Q: What does PBE give for tetragonal InSc₂YN₄ (I4̄m2) (under biaxial strain of +1.2% in the (110) plane)?
A: The calculated smallest direct gap is 0.738 eV.